Compound	Symmetry	Case	Method	Quadrupole coupling eQVzz/h of ²⁷Al [MHz]	Net spin on the atom (in its Voronoi cell) [electrons]
wurtzite aluminum nitride	P6_3mc	complex formed by Zn on the Al site and Ge on the Al site, charge +1, spin 1/2, about C1 symmetry, nucleus: Al with 4 N at 1.87 to 1.90 Å, 1.9 Å from the atom with the most spin, the higher in isotropic coupling's size of 2 such	r²SCAN on HSE06 geometries	4.35	-0.003
α-alumina	-	complex formed by Zr on the Al site and C on the O site, charge 0, spin 1/2, about C1 symmetry, nucleus: Al with 5 O at 1.83 to 2.07 Å and 1 C at 1.94 Å, 1.94 Å from the atom with the most spin	PBEsol on HSE06 geometries	-11.2	0.009